Within GGA-PBEsol, K3SeO4F [I4/mcm] (+2.25% shear strain between [100] and [001]) is found to have an electron band mass of 0.66 m_0.
Within HLE17, 1:2 ordered perovskite Ba3MgTa2O9 (P = 6 GPa) is found to have an electron band mass of 0.87 m_0.
CSe2 [Pnma] was studied in GGA-PBEsol, where its electron band mass equals 1.23 m_0.
tetragonal Cs2AuH5 [I4mm] (-3% (001) biaxial strain, out-of-plane dimension fixed) was studied in GGA-PBEsol, where its electron band mass equals 0.66 m_0.
Na2Se5 [C2/m] was studied in r2SCAN+D3(BJ), where its electron band mass equals 0.23 m_0.
Within GGA-PBEsol, wurtzite MgTe [P63mc] (-3% uniaxial strain along [11-20]) is found to have an electron band mass of 0.17 m_0.
trigonal MgGa2SnO6 [P-3m1] was studied in TASK, where its electron band mass equals 0.45 m_0.
Within r²SCAN, monoclinic Li2FeBr5 [Cm] (remark: doubtful) is found to have an electron band mass of 6.17 m_0.
Within DFT-LDA, bromoform (CHBr3) [P63] (P = 8 GPa) is found to have an electron band mass of 0.61 m_0.
Within rSCAN, half-Heusler TiPtGe [F-43m] (uniaxially strained by +1.5% along [110], zero transverse strain) (remark: doubtful) is found to have an electron band mass of 0.57 m_0.
monoclinic YAlCl6 [C2] (+2% (001) biaxial strain, out-of-plane dimension fixed) was studied in HSE06+D3, where its electron band mass equals 1.19 m_0.
Within HSE, trigonal UBi2O6 [P-3m1] (+2% equibiaxial strain in (0001)) is found to have an electron band mass of 3.56 m_0.
SrZrTeO6 [P312] (at 3 GPa) was studied in GGA-PBEsol, where its electron band mass equals 0.55 m_0.
Within WC, rhombohedral KNbO3 [R3m] is found to have an electron band mass of 0.55 m_0.
Within r²SCAN, rhombohedral CsAuF6 [R-3] (remark: doubtful) is found to have an electron band mass of 4.18 m_0.
Within r²SCAN, trigonal PbMn2Cl6 [P-31m] (uniaxially strained by -1% along [0001]) (remark: doubtful) is found to have an electron band mass of 1.27 m_0.